Computed values

bare Mo(110) versus amorphous Si3N4 with 4.3 NH2 and 4.3 NH per nm², initial uptake of bis(acetylacetonato)dioxomolybdenum after the inhibitor aniline (100 Pa; a layer with a one-molecule gap in each cell wherever it stays), precursor at 10 Pa by transition-state theory on r²SCAN+rVV10 (no better than guessing on published processes) (remark: this method missed its lab check on sticking probabilities; first steps on ideal surfaces, not a film's selectivity; one patch of a glass that a learned potential made; the slab has a lower form; this approach missed its lab check on selectivity; uptake on Mo(110) may be too high; uptake on Si3N4 may be too low) → log10[uptake rate on Mo(110) / uptake rate on Si$_3$N$_4$] at 150 °C 1.2, log10[uptake rate on Mo(110) / uptake rate on Si$_3$N$_4$] at 250 °C 2.2, log10[uptake rate on Mo(110) / uptake rate on Si$_3$N$_4$] at 350 °C 3.0